Computed values

amorphous SiO2 with 4.1 OH per nm², etch step (*O)3Si(OH) + HCOOH(g) → (*O)2Si(OCHO)(OH) + *OH (HCOOH breaking the Si-O back bond), at the Si that starts bonded to O at 1.59, O at 1.62, O at 1.64 and O at 1.65 Å, whose 1.62 Å bond breaks, 1.45 nm² cell by r2SCAN+rVV10 (remark: one patch of a glass that a learned potential made; one site of one small amorphous model; the saddle may be that of another motion; the surface is metastable, as it has a lower form; so low a frequency is only rough) → lower-bound value of the transition structure's imaginary frequency 124 1/cm